Computed values

We ran MACE-MPA-0 (machine-learned potential) on the Pt-Zn compound Pt5Zn in C2/m, no. 12 and found that its lowest optical phonon frequency at Γ (imaginary shown as negative) is 63.32 cm⁻¹.
We ran vdW-DF on the Y-Pd compound YPd in Cmcm, no. 63 (+2.4% uniaxial strain along [010]) and found that its lowest optical phonon frequency at Γ (imaginary shown as negative) is 84.94 cm⁻¹.
We ran PBE0-1/3 on Br2KLi4N in R-3m, no. 166 and found that its lowest optical phonon frequency at Γ (imaginary shown as negative) is 68.01 cm⁻¹.
We ran DFT-LDA on Ag2CdGeSe2Te2 in C2 and found that its lowest optical phonon frequency at Γ (imaginary shown as negative) is 30.08 cm⁻¹.